Simulation summary

When Al9AgSc2 (P4/mmm, tetragonal) is calculated with r²SCAN, the compression modulus is 93 GPa.
We ran r²SCAN on WPt12Ga3 (P4/mmm) and found that its compression modulus is 242 GPa.